First-principles data

We ran transition-state theory on r²SCAN+rVV10 on the reaction C5H7O2* + H2 → Hacac + H* at a full inhibitor layer of acetylacetone (enol) (bound by Hacac → C5H7O2* + H*; 2.6 per nm²) on clean TiSi$_2$(001) with the C54 structure (1.57 nm² cell, gas at 10 Pa) (remark: this method missed its lab check on layers' densities and losses; from a constrained structure, not a true saddle; the slab has a lower form; with estimated vibrations) and found that its Arrhenius activation energy E$_a$ with the adsorbed state as initial state, T = 250 °C is 0.87 eV, its base-10 logarithm of the Arrhenius A factor for reaction from the adsorbed precursor state in s⁻¹ at 250 °C is 10.9, its log10 of the rate constant from the adsorbed state in s⁻¹ at 250 °C is 2.5 and its log10 of the probability of reaction per gas-surface collision at 250 °C is -21.4.

We ran transition-state theory on ωB97M-V//r²SCAN+rVV10 on the reaction O-H* + MoO2Cl2 → O-MoO2Cl* + HCl at a full inhibitor layer of phenylphosphonic acid (bound by PhPO3H2 + OH* → PC6H6O3* + H2O; 3.4 per nm²), less one molecule per cell, on a-SiO$_2$ with an OH site density of 4.1 sites/nm² (1.45 nm² cell, gas at 10 Pa) (remark: not checked against measurements; one patch of a glass that a learned potential made; the slab has a lower form; with estimated vibrations) and found that its log10 of the rate constant from the adsorbed state in s⁻¹ at 400 °C is 2.5.

When the reaction Ru(tmm)(CO)3 → Ru(tmm)(CO)2* + CO (Ru(tmm)(CO)3 = tricarbonyl(trimethylenemethane)ruthenium) at a full inhibitor layer of aniline (bound by aniline → C6H6N* + H*; 1.7 per nm²) on bare amorphous HfO2 (1.19 nm² cell, gas at 10 Pa) is calculated with transition-state theory on HSE06-D3(BJ)//r²SCAN+rVV10 (remark: not checked against measurements; an unconfirmed saddle; one patch of a glass that a learned potential made; with estimated vibrations), the log10(r$_{net}$ / s⁻¹) per site at 150 °C, competing reactions neglected is -15.0, the log10(r$_{net}$ / s⁻¹) per site at 250 °C, competing reactions neglected is -12.3 and the log10(r$_{net}$ / s⁻¹) per site at 350 °C, competing reactions neglected is -10.5.

When the reaction Co(CO)3(NO) → Co(CO)2(NO)* + CO* on clean (0001) surface of cobalt (0.84 nm² cell) is calculated with rev-vdW-DF2//r²SCAN+rVV10 (remark: not checked against measurements), the ΔE$_r$ for forming the adsorbed products from the non-interacting reactants is -2.58 eV.

We ran HSE06-D3(BJ)//r²SCAN+rVV10 on bis(acetylacetonato)dioxomolybdenum adsorbed on a full inhibitor layer of (dimethylamino)trimethylsilane (bound by SiMe3(NMe2) + H* → SiC3H9* + C2H7N; 2.7 per nm²) on a-Al$_2$O$_3$ with an OH site density of 7.2 sites/nm² (1.11 nm² cell) (remark: not checked against measurements; one patch of a glass that a learned potential made; the slab has a lower form) and found that its energy change on adsorption of the intact molecule (negative if bound) is -1.00 eV.

When tetrakis(dimethylamido)hafnium adsorbed on a full inhibitor layer of butanethiol (bound by BuSH + OH* → C4H9S* + H2O; 4.1 per nm²) on amorphous MoO3 with 4.1 OH per nm² (a model of molybdenum's native oxide) (1.46 nm² cell) is calculated with HSE06-D3(BJ)//r²SCAN+rVV10 (remark: not checked against measurements; one patch of a glass that a learned potential made), the energy change on adsorption of the intact molecule (negative if bound) is -0.89 eV.

When the reaction MoO2Cl2 → MoOCl2* + O* at a full inhibitor layer of CF3C2H4SH (bound by CF3C2H4SH → C3H4SF3* + ½ H2; 5.9 per nm²) on clean (110) surface of molybdenum (1.54 nm² cell, gas at 10 Pa) is calculated with transition-state theory on optB88-vdW//r²SCAN+rVV10 (remark: not checked against measurements; from a constrained structure, not a true saddle; its electronic state is in doubt; the top may be a constrained point on the way into the layer; with estimated vibrations), the log10 of the rate constant from the adsorbed state in s⁻¹ at 400 °C is -19.1.

When the reaction [C2H4S2]H* + Ru(EtCp)2 → [C2H4S2]Ru(EtCp)* + EtCpH (Ru(EtCp)2 = bis(ethylcyclopentadienyl)ruthenium) at a full inhibitor layer of 1,2-ethanedithiol (bound by ethanedithiol → C2H5S2* + ½ H2; 3.4 per nm²) on pristine TiN(100) (1.78 nm² cell) is calculated with rev-vdW-DF2//r²SCAN+rVV10 (remark: not checked against measurements; an unconfirmed saddle; other bonds change too; the reference layer relaxed to a lower form), the TS energy relative to separated reactants is 1.73 eV and the energy barrier with respect to the adsorbed state is 2.52 eV.

We ran r²SCAN+rVV10 on tetrakis(ethylmethylamido)hafnium adsorbed on a full inhibitor layer of aniline (bound by aniline → C6H6N* + ½ H2; 2.7 per nm²) on bare W(110) (1.48 nm² cell) (remark: not checked against measurements) and found that its energy change on adsorption of the intact molecule (negative if bound) is -1.03 eV.

We ran HSE06-D3(BJ)//r²SCAN+rVV10 on the reaction O-H* + Ru(EtCp)2 → O-Ru(EtCp)* + EtCpH (Ru(EtCp)2 = bis(ethylcyclopentadienyl)ruthenium) on Si-OH/Ge-H-terminated Si$_{0.5}$Ge$_{0.5}$(100), every dimer having OH on its Si and H on its Ge, on alternate sides of the row (1.22 nm² cell) (remark: r2SCAN+rVV10 missed its lab check on barriers; one random arrangement of the alloy) and found that its energy barrier with respect to the adsorbed state is 2.27 eV and its TS energy relative to separated reactants is 1.19 eV.

When the reaction C4H11OSi* + H2 → SiMe3(OMe) + H* at a full inhibitor layer of methoxytrimethylsilane (bound by SiMe3(OMe) → SiC4H11O* + ½ H2; 2.5 per nm²) on clean (0001) surface of ruthenium (1.57 nm² cell) is calculated with optB88-vdW//r²SCAN+rVV10 (remark: r2SCAN+rVV10 missed its lab check on layers' densities and losses; some of the layer's molecules broke further as it was packed), the ΔE$_r$ for forming the adsorbed products from the non-interacting reactants is -0.68 eV, the ΔE$_r$ for non-interacting reactants going to non-interacting products is 0.21 eV and the energy cost of desorbing the volatile by-product is 0.89 eV.

When bis(ethylcyclopentadienyl)ruthenium adsorbed on a full inhibitor layer of (dimethylamino)trimethylsilane (bound by SiMe3(NMe2) + H* → SiC3H9* + C2H7N; 2.5 per nm²) on amorphous Si2N2O with 1.7 NH2, 3.4 OH and 3.4 NH per nm² (1.18 nm² cell) is calculated with r²SCAN+rVV10 (remark: one patch of a glass that a learned potential made; the slab has a lower form), the shortest distance from the molecule's H to the surface's N is 2.57 Å, the precursor Ru height relative to the top of the undisturbed layer (highest heavy atom) is 2.2 Å and the Bader charge of the adsorbate is 0.01 e.